At the PET-OMat-S (machine-learned potential) level, InSbS₃Se (P1) shows a heat of formation of -0.2 eV per atom.